Computed values

TaCu2In (Fm-3m) (+3% biaxial strain in the (110) plane, other dimensions held) was studied in r²SCAN+SOC, where its electronic density of states near the Fermi level (within about 0.2 eV) equals 0.458 states/eV per atom and its mean carrier speed at the Fermi energy equals 3.357 10⁵ m/s.